Calculated properties

r2SCAN meta-GGA predicts that a vanadium atom occupying a platinum lattice site in PtCoO2 delafossite (1 in 7) has a length of lattice vector a of 2.818 Å, a length of lattice vector c of 17.83 Å, a mean dopant-site bond length (CN = 2) of 1.989 Å and a change in average atomic volume of -0.049 %.
r2SCAN meta-GGA gives a mercury atom occupying a thallium lattice site in NaTl2AlF6 (sodium thallium aluminum fluoride) [Fm-3m] (1 in 8) a total magnetic moment per cell of 1 Bohr magnetons and a highest spin moment of any atom of 0.559 Bohr magnetons.
HSE06 hybrid DFT gives CaZnPH [R-3m] a calculated band gap Eg of 1.53 eV.
HSE06 hybrid DFT predicts that a neutral zirconium monovacancy (site 1 of 3) in Zr3Ta3Al2C4 (zirconium tantalum aluminum carbide) [P3m1] (36-atom cell) has a N(E) within ~0.4 eV of EF of 0.264 states/eV per atom.